Calculated properties

| Formula | Space group | Case | Theory | Calculated VBM–CBM gap [eV] |
|---|---|---|---|---|
| MgFePd6 | P4/mmm | +2% biaxial strain in the (001) plane | HSE06 | 0.00 |
| Hf5Au3 | P4/mmm | sheared by +4.5% between the [110] and [001] axes | PBEsol | 0.00 |
| Li2HgGeS2Se2 | Fmm2 | -1% biaxial strain in the (001) plane | evGW0@r2SCAN | 2.68 |
| CdHgZn2Te4 | Pm | biaxially strained by -1.2% in the (001) plane | r2SCANh | 1.39 |
| SbOBr3 | C2/m | - | r2SCAN+D3(BJ) | 0.86 |
| LaCuPb | P63mc | biaxially strained by +0.75% in the (10-10) plane | HSE06 | 0.00 |
| Sb4Se3 | R-3m | biaxially strained by +3% in the (0001) plane | LDA | 0.00 |
| Sn2H2Cl4 | P21/c | under 0.5 GPa pressure | GLLB-SC | 5.07 |